First-principles data

TiMo2 intermetallic, (110)-oriented film, thickness of about 11 Å, with substitution of the outermost Ti by Al by DFT-PBEsol → work function 4.5 eV
Pt5Sn2 [P4/mmm], Ni substituting for Pt (12-fold site), 1 in 20 by DFT-r2SCAN → lattice constant a 4.013 Å, lattice constant c 7.567 Å, mean distance from the doped site to its 12 nearest neighbours 2.787 Å, change in volume per atom -0.847 %